DFT results

r²SCAN+rVV10 with HSE06 band edges predicts that BaAl<sub>2</sub>O<sub>4</sub>(0001)/hexagonal MoTe<sub>2</sub>(0001) has a valence band lineup (film measured from the substrate) of -1.82 eV and a conduction band lineup (film measured from the substrate) of 2.61 eV.
r²SCAN+rVV10 with HSE06 band edges predicts that CaZn<sub>2</sub>P<sub>2</sub>(10-11)/Si<sub>3</sub>Ge(110) [diamond structure (100)] has a valence band lineup (film measured from the substrate) of -0.21 eV and a conduction band lineup (film measured from the substrate) of 0.46 eV.
r²SCAN+rVV10 with HSE06 band edges predicts that Bi<sub>2</sub>In<sub>4</sub>S<sub>9</sub>(100)/NaCl(100) has a valence band lineup (film measured from the substrate) of 0.71 eV and a conduction band lineup (film measured from the substrate) of -3.67 eV.
r²SCAN+rVV10 with HSE06 band edges predicts that InSe(0001) [P6<sub>3</sub>/mmc]/GaAs(111)B has a valence band lineup (film measured from the substrate) of -1.38 eV and a conduction band lineup (film measured from the substrate) of -1.57 eV.
r²SCAN+rVV10 with HSE06 band edges predicts that HfS<sub>2</sub>(0001)/LiI(111) has a valence band lineup (film measured from the substrate) of -1.36 eV and a conduction band lineup (film measured from the substrate) of -4.48 eV.
r²SCAN+rVV10 with HSE06 band edges predicts that MoO<sub>3</sub>(100)/cubic CdS(100) has a valence band lineup (film measured from the substrate) of -1.89 eV and a conduction band lineup (film measured from the substrate) of -0.80 eV.
r²SCAN+rVV10 with HSE06 band edges gives B(11-20)/InGaP<sub>2</sub>(100) [zincblende (110)] a valence band lineup (film measured from the substrate) of 0.59 eV and a conduction band lineup (film measured from the substrate) of 0.86 eV.
r²SCAN+rVV10 with HSE06 band edges predicts that AlSb(110)/CuInTe<sub>2</sub>(110) has a valence band lineup (film measured from the substrate) of -0.06 eV.
r²SCAN+rVV10 with HSE06 band edges gives BaNiF<sub>6</sub>(10-10)/Zr<sub>3</sub>GeO<sub>8</sub>(001) a valence band lineup (film measured from the substrate) of -2.38 eV and a conduction band lineup (film measured from the substrate) of -4.12 eV.
r²SCAN+rVV10 with HSE06 band edges predicts that Cmc21 Si2N2O(100) on Cm ScAl3N4(010) [wurtzite (11-20)] has a valence band lineup (film measured from the substrate) of -1.57 eV and a conduction band lineup (film measured from the substrate) of 0.04 eV.
r²SCAN+rVV10 with HSE06 band edges predicts that BiScO<sub>3</sub>(010)/BAs(110) has a valence band lineup (film measured from the substrate) of -2.78 eV and a conduction band lineup (film measured from the substrate) of -0.95 eV.
r²SCAN+rVV10 with HSE06 band edges predicts that P-1 Nb2Se9(010) on R3m MoS2(0001) has a valence band lineup (film measured from the substrate) of -0.21 eV and a conduction band lineup (film measured from the substrate) of -0.13 eV.
r²SCAN+rVV10 predicts that MgSiAs<sub>2</sub>(001)/InGaAs<sub>2</sub>(001) [zincblende (100)], coincidence cell 2 (remark: not checked against measurements) has a valence band lineup (film measured from the substrate) of -0.41 eV and a conduction band lineup (film measured from the substrate) of 0.79 eV.
r²SCAN+rVV10 with HSE06 band edges predicts that ScNbO<sub>4</sub>(010)/LaVO<sub>4</sub>(001) has a valence band lineup (film measured from the substrate) of 0.21 eV and a conduction band lineup (film measured from the substrate) of 0.23 eV.
r²SCAN+rVV10 with HSE06 band edges predicts that trigonal La<sub>2</sub>O<sub>3</sub>(0001)/SrIn<sub>2</sub>P<sub>2</sub>(0001) has a valence band lineup (film measured from the substrate) of -3.72 eV and a conduction band lineup (film measured from the substrate) of 0.56 eV.
r²SCAN+rVV10 with HSE06 band edges predicts that P3121 Te(10-10) on R-3m GaGeTe(0001) has a valence band lineup (film measured from the substrate) of -0.03 eV and a conduction band lineup (film measured from the substrate) of -0.42 eV.
r²SCAN+rVV10 with HSE06 band edges gives antimony selenide (100)/rubidium hexachloroplatinate (110) a valence band lineup (film measured from the substrate) of 2.26 eV and a conduction band lineup (film measured from the substrate) of 0.58 eV.
r²SCAN+rVV10 predicts that CuAlSe<sub>2</sub>(110)/CuInS<sub>2</sub>(110), coincidence cell 2 has a valence band lineup (film measured from the substrate) of 0.02 eV.
r²SCAN+rVV10 with HSE06 band edges gives RbNdO<sub>2</sub>(10-14)/CdTe(110) (remark: 4f levels left out) a valence band lineup (film measured from the substrate) of -1.14 eV and a conduction band lineup (film measured from the substrate) of 2.36 eV.
r²SCAN+rVV10 with HSE06 band edges predicts that Cu<sub>2</sub>SnS<sub>3</sub>(010)/Sc<sub>2</sub>Se<sub>3</sub>(001) has a valence band lineup (film measured from the substrate) of 0.34 eV and a conduction band lineup (film measured from the substrate) of -0.30 eV.
r²SCAN+rVV10 with HSE06 band edges gives HfSe<sub>2</sub>(0001)/KBr(100) a valence band lineup (film measured from the substrate) of 0.66 eV and a conduction band lineup (film measured from the substrate) of -3.86 eV.
r²SCAN+rVV10 with HSE06 band edges predicts that MgSe(100)/Th<sub>3</sub>P<sub>4</sub>(100) has a valence band lineup (film measured from the substrate) of -1.29 eV and a conduction band lineup (film measured from the substrate) of 0.70 eV.
r²SCAN+rVV10 with HSE06 band edges predicts that AlWO<sub>4</sub>(20-1)/hexagonal MoS<sub>2</sub>(0001) has a valence band lineup (film measured from the substrate) of -1.55 eV and a conduction band lineup (film measured from the substrate) of -0.67 eV.
r²SCAN+rVV10 with HSE06 band edges gives TbAsO<sub>4</sub>(100)/hexagonal CdSe(10-10) (remark: 4f levels left out) a valence band lineup (film measured from the substrate) of -3.48 eV and a conduction band lineup (film measured from the substrate) of 1.06 eV.
r²SCAN+rVV10 with dielectric-dependent hybrid r²SCAN band edges predicts that CuInSe<sub>2</sub>(110)/InP(110) has a valence band lineup (film measured from the substrate) of 0.29 eV.
r²SCAN+rVV10 with dielectric-dependent hybrid r²SCAN band edges gives F-43m BeTe(110) on Fd-3m Si(110), fit 3 (remark: this method missed its lab check) a valence band lineup (film measured from the substrate) of -0.48 eV and a conduction band lineup (film measured from the substrate) of 1.13 eV.
r²SCAN+rVV10 with HSE06 band edges predicts that MgSc<sub>2</sub>S<sub>4</sub>(110)/CaSe(100) has a valence band lineup (film measured from the substrate) of -0.90 eV and a conduction band lineup (film measured from the substrate) of -1.13 eV.
r²SCAN+rVV10 with HSE06 band edges predicts that V<sub>2</sub>O<sub>5</sub>(001)/AgGaTe<sub>2</sub>(101) has a valence band lineup (film measured from the substrate) of -2.60 eV and a conduction band lineup (film measured from the substrate) of -0.82 eV.
r²SCAN+rVV10 with HSE06 band edges gives Pna21 MgSiN2(010) on Pmc21 AlInN2(010) [wurtzite (10-10)] a valence band lineup (film measured from the substrate) of 0.36 eV and a conduction band lineup (film measured from the substrate) of 3.43 eV.
r²SCAN+rVV10 with HSE06 band edges gives SiGe(110)/SrTiO<sub>3</sub>(110) a valence band lineup (film measured from the substrate) of 3.26 eV and a conduction band lineup (film measured from the substrate) of 0.94 eV.
r²SCAN+rVV10 with HSE06 band edges predicts that F-43m CdS(111)A on P-3m1 MgO2H2(0001) has a valence band lineup (film measured from the substrate) of 0.95 eV and a conduction band lineup (film measured from the substrate) of -3.48 eV.
r²SCAN+rVV10 with HSE06 band edges gives P-4m2 AlInAs2(100) [zincblende (110)] on Pna21 CdP2(100) a valence band lineup (film measured from the substrate) of 0.25 eV and a conduction band lineup (film measured from the substrate) of -0.47 eV.